Simulation summary

| Compound | Space group | Case | Method | low-frequency dielectric constant used as input to AMSET | Effective polar-optical-phonon (POP) energy [meV] |
|---|---|---|---|---|---|
| CuGaGeTe4 | I-4 | temperature: 600, bands: hse06, carriers: electrons, doping: 19 | phonons at Γ and the response to a field (r2SCAN) | 14.0 | 21 |
| rhombohedral Co$_3$InSnS$_2$ | R-3m, #166 | - | phonons at Γ and the response to a field (r2SCAN) | 51.9 | 20 |
| La3Cu3Sb4 | I-43d | temperature: 300, bands: hse06, carriers: electrons, doping: 19 | phonons at Γ and the response to a field (r2SCAN) | 27.5 | 17 |
| tetragonal Ag$_2$MgGeTe$_4$ | I-42m, #121 | temperature: 300, bands: hse06, carriers: holes, doping: 19 | phonons at Γ and the response to a field (r2SCAN+rVV10) | 12.2 | 22 |